Calculated properties

According to r²SCAN, monoclinic In3AuSr2 [Cm] has a shear modulus of 24.9 GPa, a Young's modulus (Y) of 63.2 GPa, a Poisson's coefficient ν of 0.27, a density ρ of 7.05 g/cc, a bulk modulus B of 45.5 GPa and a universal anisotropic index of 0.37.